Simulation summary

MnFePtNi [Pmmm, #47], +1.6% uniaxial strain along [100]
functional: WC
net magnetic moment: 1.7 μB per atom

Eu₃STe₂ [P3̄m1, #164]
functional: PBE
net magnetic moment: 3.5 μB per atom